DFT results

Formula	Space group	Theory	Remark	ΔE_f [eV atom⁻¹]
BaRu2P2	#139	r²SCAN	doubtful: it includes the strain energy of another functional's geometry	-1.07
PtIr3Sn4	R3	r²SCAN	doubtful: it includes the strain energy of another functional's geometry	-0.12
HfWC2	#227	PET-OMAD-S (machine-learned potential)	-	-0.51
SrBi2TiO6	#123	r²SCAN	-	-1.30
NbAs	I41md	GGA-PBE	doubtful: it includes the strain energy of another functional's geometry	-0.67
GaBSb2	R3m	PBE+D3	doubtful: it includes the strain energy of another functional's geometry	0.27
AlBP2	#51	revTPSS	doubtful: it includes the strain energy of another functional's geometry	0.17
ZnB4Pb	#47	GGA-PBEsol	-	0.61
Tb4Mn7Bi6	Im-3m	GGA-PBE	-	-0.08
Mg5Hg2O7	R-3m	MACE-MPA-0 (machine-learned potential)	-	-2.04
FeNiGe2O6	R-3	GGA-PBE	not the ground state; doubtful	-1.22
Ta2Mo2GeSi7	Imm2	LDA	doubtful: it includes the strain energy of another functional's geometry	-0.47